compound & symmetry & method & remark & highest-frequency Γ mode without LO–TO splitting [cm-1] \\
\hline
Ca4Ag3AuP4 & Imm2 & SevenNet-l3i5 (machine-learned potential) & without LO-TO splitting & 284 \\